| formula | space group | theory | remark | enthalpy of mixing ΔH_mix from the C2/m end members MnNiS4 and MnNiSe4 [meV atom⁻¹] |
|---|---|---|---|---|
| MnNiSe2S2 | Cm | r2SCAN+rVV10 | doubtful: it includes the strain energy of another functional's geometry | 3.719 |